Calculations on InSe (R3m) (+0.75% biaxial strain in the (0001) plane) with PBE+D3(BJ) yield a strain energy per atom of 0.551 meV atom⁻¹ and an average in-plane stress (tensile positive) of 0.557 GPa.